DFT results

Task: estimate the B3LYP-D4/C-PCM with 12 explicit outer waters result for [OsO₄] in aqueous solution (tetrahedral shape, 2S + 1 = 1) (remark: a relaxation didn't converge).
Answer: mean bond length ⟨Os–O_oxo⟩ 1.705 Å, average hydrogen-bond number ⟨N_HB⟩ (donor: solute, acceptor: outer waters) 0.0 and average number of HBs accepted from the outer solvating waters 1